Task: estimate the rev-vdW-DF2 result for Rh in place of one Si atom 1.5 Å below the Si-terminated IrSi(011) surface (axes b < a < c) (remark: a whole plane shifted sideways, so it may depend on the slab's size).
Answer: vertical position of Rh above the clean surface's outermost atoms -1.56 Å, off-centre displacement of the rhodium atom 0.41 Å, Rh–Si NN distance 2.40 Å, Rh–Ir NN distance 2.55 Å, Bader effective charge of Rh -0.14 e and maximal displacement magnitude among host atoms 0.56 Å